Calculated properties

According to HSE03, the (11-20) facet of hcp Au (space group #194) (slab thickness = 5.7 Å) has a computed energy gap of 0.0 eV. As measured, bulk Au (Fm-3m) has a band gap of 0 eV (a metal, no gap).
At the DFT-HSE06 level, the (001) facet of Ta5Ru6Pt intermetallic (space group #71) (slab thickness = 6.3 Å) shows a computed energy gap of 0.0 eV.
At the r2SCAN-L level, MgPd2Ag6 intermetallic (space group #12) shows a computed energy gap of 0.0 eV.
At the DFT (LDA) level, a (11-20) film of RbTeF6 (about 8 Å thick (on the ordered crystal's own axes), with Br for the outermost F) shows a computed energy gap of 0.0 eV.
According to HISS, the (100) facet of Ag2GeSSe2 (space group #36) (slab thickness = 6.1 Å) has a computed energy gap of 2.6 eV.
According to HISS, the (100) facet of KAgF3 (potassium silver fluoride) (space group #62) (slab thickness = 9.2 Å) has a computed energy gap of 0.0 eV.
According to DFT-HSE06, the (10-10) facet of GaAl2C (gallium aluminum carbide) (space group #194) (slab thickness = 7.9 Å) has a computed energy gap of 0.0 eV.
At the DFT-HSE06 level, the (010) facet of MgHg4Te5 (magnesium mercury telluride) (space group #160) (slab thickness = 4.6 Å) shows a computed energy gap of 2.2 eV.
According to MS0, the (101) surface of Sr2Sb2Te (space group I4/mmm) (12.5 Å film) (remark: doubtful: the gap is so narrow that the bands may be crossed or inverted) has a computed energy gap of 0.1 eV.
At the DFT-HSE06 level, the (101) surface of Ba3Mg2Zn (space group P4/mmm) (11.7 Å film) shows a computed energy gap of 0.0 eV.
According to DFT-HSE06, the (110) facet of SnTe3 (tin telluride) (space group #129) (slab thickness = 9.3 Å) has a computed energy gap of 0.0 eV.
At the DFT-HSE06 level, the (11-20) facet of TiTaZnC (titanium tantalum zinc carbide) (space group #160) (slab thickness = 7.7 Å) shows a computed energy gap of 0.0 eV.